Computed values

Task: estimate the RPBE result for the (010) surface of Er3Ru2Ge2Si in Cmcm (remark: on (010), with the saddle 0.45 eV below the gas).
Answer: barrier to splitting gaseous N2 in RPBE 0.00 eV

Q: What does HSE06 give for Ag₃Te₄V in P4̄3m?
A: The calculated band gap is 1.27 eV.

Q: What does r2SCAN give for CoIr₂ in Immm?
A: The energy of formation is 0.05 eV/atom.

Task: estimate the r2SCAN result for ordered Mg₀.₆Zn₀.₄O in I4/mmm.
Answer: energy of formation -2.40 eV/atom